Simulation summary

Ba₂LaInSe₄ (barium lanthanum indium selenide) in P2/m was studied in r2SCAN+rVV10, where its 5p-projected electron count per Ba site in the occupied bands equals 6.0, its band center ε_5p − E_VBM of occupied Ba states equals -13.72 eV, its 5d-projected electron count per La site in the occupied bands equals 1.7, its 4f-projected electron count per La site in the occupied bands equals 0.2, its band center ε_4f − E_VBM of occupied La states equals -2.36 eV and its 5s-projected electron count per In site in the occupied bands equals 1.9.
the Mg-Ag-In compound Mg₉AgIn₂ in P4/mmm was studied in r2SCAN, where its 4d-projected electron count per Ag site in the occupied bands equals 9.9, its occupied Ag 4d band centre relative to EF equals -5.21 eV, its 5s-projected electron count per In site in the occupied bands equals 1.7, its occupied In 5s band centre relative to EF equals -5.62 eV, its 5p-projected electron count per In site in the occupied bands equals 3.6 and its occupied In 5p band centre relative to EF equals -2.51 eV.
Within r2SCAN, MoO₇SeZn₂ in P2₁ is found to have a 3d-projected electron count per Zn site in the occupied bands of 9.9, a band center ε_3d − E_VBM of occupied Zn states of -3.93 eV, a 4d-projected electron count per Mo site in the occupied bands of 3.4, a band center ε_4d − E_VBM of occupied Mo states of -3.66 eV, a 4p-projected electron count per Se site in the occupied bands of 2.1 and a band center ε_4p − E_VBM of occupied Se states of -4.64 eV.
the Ba-Mg-Pt compound BaMg₃Pt₂ in C2/m was studied in r2SCAN, where its 5p-projected electron count per Ba site in the occupied bands equals 6.0, its occupied Ba 5p band centre relative to EF equals -13.65 eV, its 5d-projected electron count per Pt site in the occupied bands equals 9.5 and its occupied Pt 5d band centre relative to EF equals -3.06 eV.
the Mg-In-Bi compound Mg₅In₆Bi in Immm was studied in r2SCAN, where its 6p-projected electron count per Bi site in the occupied bands equals 3.4 and its occupied Bi 6p band centre relative to EF equals -3.27 eV.
Within r2SCAN, La2CoGe in P21/m is found to have a 5d-projected electron count per La site in the occupied bands of 2.2, an occupied La 5d band centre relative to EF of -1.70 eV, a 4f-projected electron count per La site in the occupied bands of 0.2, an occupied La 4f band centre relative to EF of -1.22 eV, a 3d-projected electron count per Co site in the occupied bands of 7.8 and an occupied Co 3d band centre relative to EF of -1.96 eV.
Within r2SCAN+rVV10, C₅H₄N₄O in P2₁/c is found to have a 2p-projected electron count per C site in the occupied bands of 2.7, a band center ε_2p − E_VBM of occupied C states of -4.90 eV, a 1s-projected electron count per H site in the occupied bands of 0.6, a band center ε_1s − E_VBM of occupied H states of -6.03 eV, a 2p-projected electron count per O site in the occupied bands of 4.6 and a band center ε_2p − E_VBM of occupied O states of -4.17 eV.
Within r2SCAN, the Mn-Rh-Pt compound MnRh₈Pt₂ in C2/m is found to have a 3d-projected electron count per Mn site in the occupied bands of 5.5, an occupied Mn 3d band centre relative to EF of -2.87 eV, a 4d-projected electron count per Rh site in the occupied bands of 8.2, an occupied Rh 4d band centre relative to EF of -2.95 eV, a 5d-projected electron count per Pt site in the occupied bands of 8.8 and an occupied Pt 5d band centre relative to EF of -3.87 eV.
Cs₂Y₂NpS₆ (cesium yttrium neptunium sulfide) in C2/m was studied in r2SCAN+rVV10, where its 5p-projected electron count per Cs site in the occupied bands equals 6.0, its band center ε_5p − E_VBM of occupied Cs states equals -8.11 eV, its 4d-projected electron count per Y site in the occupied bands equals 1.7, its 6d-projected electron count per Np site in the occupied bands equals 2.3, its 5f-projected electron count per Np site in the occupied bands equals 3.9 and its band center ε_5f − E_VBM of occupied Np states equals -0.53 eV.
Within r2SCAN, the Sc-Cu-Ag compound Sc₆Cu₂Ag in Immm is found to have a 3d-projected electron count per Sc site in the occupied bands of 1.9, an occupied Sc 3d band centre relative to EF of -1.18 eV, a 3d-projected electron count per Cu site in the occupied bands of 9.7, an occupied Cu 3d band centre relative to EF of -3.60 eV, a 4d-projected electron count per Ag site in the occupied bands of 9.7 and an occupied Ag 4d band centre relative to EF of -5.21 eV.
AuCu3-type YIn3 in Pm-3m was studied in r2SCAN, where its 4d-projected electron count per Y site in the occupied bands equals 2.4, its occupied Y 4d band centre relative to EF equals -2.20 eV, its 5s-projected electron count per In site in the occupied bands equals 1.1, its occupied In 5s band centre relative to EF equals -5.52 eV, its 5p-projected electron count per In site in the occupied bands equals 2.0 and its occupied In 5p band centre relative to EF equals -3.12 eV.
Y2ScRu5B2 in P4/mbm was studied in r2SCAN, where its 2p-projected electron count per B site in the occupied bands equals 2.3 and its occupied B 2p band centre relative to EF equals -3.60 eV.
Within r2SCAN+U+rVV10, Cs2AgFeCl6 in Fm-3m is found to have a 5p-projected electron count per Cs site in the occupied bands of 6.0, a band center ε_5p − E_VBM of occupied Cs states of -6.84 eV, a 4d-projected electron count per Ag site in the occupied bands of 9.8, a band center ε_4d − E_VBM of occupied Ag states of -2.30 eV, a 3d-projected electron count per Fe site in the occupied bands of 5.8 and a band center ε_3d − E_VBM of occupied Fe states of -6.54 eV.
GaMo4Se8 in R3m was studied in r2SCAN, where its 4s-projected electron count per Ga site in the occupied bands equals 1.1, its band center ε_4s − E_VBM of occupied Ga states equals -7.66 eV, its 4p-projected electron count per Ga site in the occupied bands equals 1.7, its 4d-projected electron count per Mo site in the occupied bands equals 5.2, its band center ε_4d − E_VBM of occupied Mo states equals -2.42 eV and its 4p-projected electron count per Se site in the occupied bands equals 4.3.
Within r2SCAN+rVV10, C₆H₁₆N₄O₆ in P2₁/c is found to have a 2p-projected electron count per C site in the occupied bands of 3.0, a band center ε_2p − E_VBM of occupied C states of -4.81 eV, a 1s-projected electron count per H site in the occupied bands of 0.6, a band center ε_1s − E_VBM of occupied H states of -5.54 eV, a 2p-projected electron count per O site in the occupied bands of 4.5 and a band center ε_2p − E_VBM of occupied O states of -2.90 eV.
Nb₂V₄Au₃C₃ (niobium vanadium gold carbide) in C2/c was studied in r2SCAN, where its 4d-projected electron count per Nb site in the occupied bands equals 4.1, its occupied Nb 4d band centre relative to EF equals -3.24 eV, its 3d-projected electron count per V site in the occupied bands equals 3.9, its occupied V 3d band centre relative to EF equals -2.44 eV, its 5d-projected electron count per Au site in the occupied bands equals 9.6 and its occupied Au 5d band centre relative to EF equals -4.91 eV.
Within r2SCAN, AuI₄KO₁₂ in C2 is found to have a 2p-projected electron count per O site in the occupied bands of 4.9 and a band center ε_2p − E_VBM of occupied O states of -2.22 eV.
the Zr-Zn-Sn compound Zr₆ZnSn in Pm3̄ was studied in r2SCAN, where its 4d-projected electron count per Zr site in the occupied bands equals 3.2, its occupied Zr 4d band centre relative to EF equals -1.49 eV, its 3d-projected electron count per Zn site in the occupied bands equals 9.9, its occupied Zn 3d band centre relative to EF equals -6.98 eV, its 5s-projected electron count per Sn site in the occupied bands equals 1.3 and its occupied Sn 5s band centre relative to EF equals -8.33 eV.
the Gd-Cu-Pb compound GdCuPb in P6₃/mmc was studied in r2SCAN, where its 5d-projected electron count per Gd site in the occupied bands equals 2.1, its occupied Gd 5d band centre relative to EF equals -2.23 eV, its 4f-projected electron count per Gd site in the occupied bands equals 7.0, its occupied Gd 4f band centre relative to EF equals -5.80 eV, its 3d-projected electron count per Cu site in the occupied bands equals 9.7 and its occupied Cu 3d band centre relative to EF equals -3.02 eV.
Within r2SCAN, Cr₄GaAlC₂ (chromium gallium aluminum carbide) in P6̄m2 is found to have a 3d-projected electron count per Cr site in the occupied bands of 5.1, an occupied Cr 3d band centre relative to EF of -2.60 eV, a 4s-projected electron count per Ga site in the occupied bands of 1.1, an occupied Ga 4s band centre relative to EF of -6.80 eV, a 4p-projected electron count per Ga site in the occupied bands of 2.2 and an occupied Ga 4p band centre relative to EF of -3.85 eV.
Within r2SCAN, AsO₄Sb in P2₁/c is found to have a 4p-projected electron count per As site in the occupied bands of 1.2, a band center ε_4p − E_VBM of occupied As states of -5.36 eV, a 2p-projected electron count per O site in the occupied bands of 5.0 and a band center ε_2p − E_VBM of occupied O states of -3.25 eV.
C₉H₁₀Br₂O in P1̄ was studied in r2SCAN+rVV10, where its 4p-projected electron count per Br site in the occupied bands equals 5.1 and its band center ε_4p − E_VBM of occupied Br states equals -2.20 eV.
Within r2SCAN, Fe₂NiAuN (iron nickel gold nitride) in P4/mmm is found to have a 3d-projected electron count per Fe site in the occupied bands of 6.5, an occupied Fe 3d band centre relative to EF of -3.17 eV, a 3d-projected electron count per Ni site in the occupied bands of 8.8, an occupied Ni 3d band centre relative to EF of -1.75 eV, a 5d-projected electron count per Au site in the occupied bands of 9.7 and an occupied Au 5d band centre relative to EF of -5.00 eV.
Within r2SCAN+rVV10, Cl₃OV in Pnma is found to have a 3d-projected electron count per V site in the occupied bands of 3.2, a band center ε_3d − E_VBM of occupied V states of -2.62 eV, a 2p-projected electron count per O site in the occupied bands of 4.4, a band center ε_2p − E_VBM of occupied O states of -2.36 eV, a 3p-projected electron count per Cl site in the occupied bands of 5.3 and a band center ε_3p − E_VBM of occupied Cl states of -1.46 eV.
Within r2SCAN+rVV10, C₁₅H₁₃NO₃ in P1̄ is found to have a 2p-projected electron count per N site in the occupied bands of 3.7 and a band center ε_2p − E_VBM of occupied N states of -5.75 eV.
Within r2SCAN, Rb₃Y₂InO₆ (rubidium yttrium indium oxide) in C2/m is found to have a 4p-projected electron count per Rb site in the occupied bands of 5.9, a band center ε_4p − E_VBM of occupied Rb states of -9.93 eV, a 4d-projected electron count per Y site in the occupied bands of 1.2, a band center ε_4d − E_VBM of occupied Y states of -1.65 eV, a 5s-projected electron count per In site in the occupied bands of 0.7 and a band center ε_5s − E_VBM of occupied In states of -4.70 eV.
Within r2SCAN+rVV10, Cs₈Sb₂Se in Immm is found to have a 5p-projected electron count per Cs site in the occupied bands of 6.0, a band center ε_5p − E_VBM of occupied Cs states of -10.04 eV, a 5s-projected electron count per Sb site in the occupied bands of 1.8, a band center ε_5s − E_VBM of occupied Sb states of -7.15 eV, a 5p-projected electron count per Sb site in the occupied bands of 4.8 and a band center ε_5p − E_VBM of occupied Sb states of -0.39 eV.
Within r2SCAN, the Hf-Nb-Mo compound HfNb₅Mo₄ in P4/mmm is found to have a 5d-projected electron count per Hf site in the occupied bands of 3.0, an occupied Hf 5d band centre relative to EF of -1.51 eV, a 4d-projected electron count per Nb site in the occupied bands of 4.2, an occupied Nb 4d band centre relative to EF of -1.99 eV, a 4d-projected electron count per Mo site in the occupied bands of 5.3 and an occupied Mo 4d band centre relative to EF of -1.99 eV.
Rb₂AuCdO (rubidium gold cadmium oxide) in P2₁/m was studied in r2SCAN+rVV10, where its 2p-projected electron count per O site in the occupied bands equals 5.3 and its occupied O 2p band centre relative to EF equals -2.13 eV.
Within r2SCAN, the Mg-Hf-Pd compound MgHf₂Pd₃ in P4/mmm is found to have a 5d-projected electron count per Hf site in the occupied bands of 2.9, an occupied Hf 5d band centre relative to EF of -2.94 eV, a 4d-projected electron count per Pd site in the occupied bands of 9.3 and an occupied Pd 4d band centre relative to EF of -3.91 eV.
La₂MgCoTe (lanthanum magnesium cobalt telluride) in P4/mmm was studied in r2SCAN+rVV10, where its 5s-projected electron count per Te site in the occupied bands equals 1.7, its occupied Te 5s band centre relative to EF equals -12.01 eV, its 5p-projected electron count per Te site in the occupied bands equals 4.6 and its occupied Te 5p band centre relative to EF equals -3.77 eV.
Y2Pd2Sn in Cmmm was studied in r2SCAN, where its 5p-projected electron count per Sn site in the occupied bands equals 3.0 and its occupied Sn 5p band centre relative to EF equals -2.43 eV.